Calculated properties

| Formula | System | Method | Remark | Quadrupole coupling C_Q of ¹⁷O [MHz] | Field-gradient asymmetry η |
|---|---|---|---|---|---|
| a-InGaZnO₄ (cooling rate 270 K/ps) | O atom (bonded to 1 In, 2 Ga and 1 Zn; 3.44 Å from the defect) at an O vacancy (charge +2; the missing O was bonded to 2 In and 2 Zn; nearest metals Zn at 1.6 Å, Zn at 1.9 Å, In at 2.5 Å, In at 2.6 Å and Ga at 3.0 Å) | r²SCAN | such values missed their lab check; a learned potential made the glass; includes a lasting rearrangement of the glass | 2.69 | 0.34 |